First-principles data

Within RPBE//r2SCAN+rVV10, the reaction Si* + 2 Al(C2H5)3(g) → [2 Al in Si's place, with 2 C2H5 adsorbed]* + Si(C2H5)4(g) at a top Si atom (originally bonded to 4 O) on amorphous SiO₂ with a free OH coverage of 1.4 per nm² (1.45 nm² cell) (remark: not checked against measurements; a state may be metastable; another Si also takes a fifth neighbour, which the equation doesn't show; one patch of a glass that a learned potential made; the site is in a strained three-membered ring; the surface is metastable, as it has a lower form) is found to have a reaction energy of the conversion of -3.53 eV. The reaction Zr* + 2 In(CH3)3(g) → [2 In in Zr's place, with 2 CH3 adsorbed]* + Zr(CH3)4(g) at a top Zr atom (originally bonded to 6 O) on m-ZrO₂(1̄11), clean surface (1.33 nm² cell) was studied in r2SCAN+rVV10 (remark: not checked against measurements; a state may be metastable), where its reaction energy of the conversion equals 2.56 eV.